First-principles data

PET-OMat-S (machine-learned potential) predicts that orthorhombic Fe₆CoNi in Amm2, No. 38 has a wavenumber of the lowest-lying optical phonon at the Brillouin zone centre (negative if imaginary) of 135.5 1/cm.